SiGe(10-10) surface in R-3m, rhombohedral, hydrogen-terminated film, 5.7 Å thick; HSE06@PBE; electron affinity (EA): 3.02 eV
W4S7Se in P3m1, trigonal, S-site As (site 7 of 7), site fraction 1/21; vdW-DF-cx; calculated largest energy gap near the Fermi level: 0.481 eV; calculated HOMO-LUMO gap: 0.000 eV
ZrO2 in P42/nmc, (100) surface, 7.2 Å film; HSE06@PBE; IP: 7.07 eV
Cu6Zn in R-3m, (11-20) surface, 6.4 Å film; DFT (PBEsol); work function φ: 4.50 eV
Zn2HfO4 in Fd-3m, cubic; DFT (PBE); calculated largest energy gap near the Fermi level: 2.553 eV; calculated HOMO-LUMO gap: 2.553 eV
RbAuSe in Cmcm, orthorhombic, neutral vacant Rb site, 24-atom simulation cell, +1.6% equibiaxial strain parallel to (100); DFT (PBEsol) (remark: doubtful: the moment doesn't fit the electron count, so bands are partly filled on this k-mesh); total spin moment per cell: 0.777 μ_B; maximum spin magnetic moment on a single atom: 0.063 μ_B
NaNbWO6 in R3, rhombohedral, W-site vanadium, site fraction 1/4; optB88-vdW (remark: doubtful: it includes the strain energy of another functional's geometry); substitution energy: 1.57 eV
In6SbAs4P in Cm, monoclinic; MACE-MPA-0+D3(BJ) (machine-learned potential); polycrystalline longitudinal sound velocity: 3.982 km s⁻¹; vt (polycrystal): 1.998 km s⁻¹; θD^el: 217.1 K
Ba2SrZr3O9 in P-3m1, trigonal; DFT (PBE); a: 5.964 Å; lattice parameter c: 7.298 Å
La2YScO6(010) surface in Cm, monoclinic, 3.7 Å thin film; optB88-vdW; electron affinity (EA): 1.07 eV
Mo(001) surface, 7.9 Å thin film; DFT (PBE); work function φ: 3.94 eV [observed: work function = 4.53 eV (bcc, single crystal, (001) face)]
rock-salt RbH in Fm-3m, cubic, Rb-site Na, site fraction 1/27; DFT (PBEsol) (remark: doubtful); substitution energy: 0.36 eV
In3BN4 in P-43m; DFT (PBE) (remark: doubtful: it includes the strain energy of another functional's geometry); BN–InN mixing energy (F-43m endmembers as reference): 313.4 meV atom⁻¹
B2NP(11-20) surface in R3m, rhombohedral, 7.3 Å thin film; DFT (PBEsol); electron affinity (EA): 4.93 eV
CdZnTe2(110) surface in I-42d, tetragonal, 8.9 Å thin film; DFT (PBEsol); electron affinity (EA): 3.64 eV
Mg2SiGeO6 in R3, rhombohedral; r2SCAN+rVV10; average electron effective mass: 0.43 m₀
Mg2Cd2I5Cl3, two-dimensional crystal; DFT-LDA (remark: doubtful); electron affinity (EA): 4.10 eV
In3GaSe4 in P3m1, neutral Ga vacancy (site 2 of 2), 48-atom cell; PBE+D4 (remark: doubtful: the moment doesn't fit the electron count, so bands are partly filled on this k-mesh); total spin moment per cell: 0.625 μ_B; maximum spin magnetic moment on a single atom: 0.040 μ_B
tetragonal perovskite PbVO3; r2SCAN meta-GGA; maximum spin magnetic moment on a single atom: 0.976 μ_B
Ge5SiN8 in F-43m, cubic, neutral vacant N site (next to 4 Ge), 28-atom simulation cell, with respect to the elemental phases; DFT (PBEsol); defect formation enthalpy ΔHf: 2.40 eV
Cd2SSe(11-20) surface in R-3m, rhombohedral, 4.0 Å thin film; r2SCAN meta-GGA (remark: doubtful: it includes the strain energy of another functional's geometry); specific surface energy: 0.45 J m-2
CuAu-ordered GaAlAs2 in P-4m2, tetragonal, As-site Si, site fraction 1/16; DFT-LDA (remark: doubtful); substitution energy: 1.68 eV
zinc-blende CdO(110) surface, 3.5 Å thin film; DFT-LDA; IP: 6.07 eV
Ta5NbSb2 in P-4m2; MACE-MPA-0 (machine-learned potential); heat of formation: -0.13 eV per atom